DFT results

C6 Cr1 Mo5 in Imm2, No. 44 was studied in HSE06, where its density of electronic states g(E) within roughly 0.4 eV on either side of the Fermi level equals 0.177 states/eV per atom.
A neutral Ir vacancy (site 1 of 2) in VCrIr6 in P-6m2 (24-atom cell) was studied in LDA, where its density of electronic states g(E) within roughly 0.4 eV on either side of the Fermi level equals 0.721 states/eV per atom.